1. Si(100) [Fd3̄m]/InGaP₂(112) [P4̄m2] [zincblende (110)], fit 3: r2SCAN+rVV10 interface separation energy 1.68 J/m2, shortest film–substrate distance 2.28 angstrom, interfacial dipole shift -0.0220 eV